DFT results

PBE run on α-Co, (0001)-plane biaxial strain: -0.8% finished: ε_zz (z normal to the (0001) plane) = 0.440 %